DFT results

## gas-phase dissociative electron attachment e⁻ + CH3CF=CH2 → CH2=CF + CH3⁻, parent molecule: 2-fluoropropene
B2GP-PLYP-D3(BJ)//ωB97X-D3(BJ) results
remark: not checked against measurements
thermochemical threshold at 0 K: 4.53 eV